First-principles data

When the aqueous conversion of [Au(C3H2O4)(OH)(H2O)] (square planar, singlet, ligand bound by 2 carboxyl O) to [Au(C3H3O4)(OH)2(H2O)] (square planar, singlet, ligand bound by 1 carboxyl O, protonated at carboxyl O) (balanced by liquid water; ligand, in any protonation state: malonate) is calculated with ωB97M-V/SMD//B3LYP-D4 with no outer waters (remark: not checked against measurements), the ΔG° at 25 °C is 5.3 kJ mol⁻¹. We ran r2SCAN-D4/SMD//B3LYP-D4 with no outer waters on the aqueous conversion of [MoO(C2O4)(OH)(H2O)2] (distorted octahedral, doublet, ligand bound by 2 carboxyl O) to [MoO(C2HO4)(OH)2(H2O)2] (octahedral, doublet, ligand bound by 1 carboxyl O, protonated at carboxyl O) (balanced by liquid water; ligand, in any protonation state: oxalate) (remark: not checked against measurements) and found that its ΔG° at 25 °C is 24.5 kJ mol⁻¹.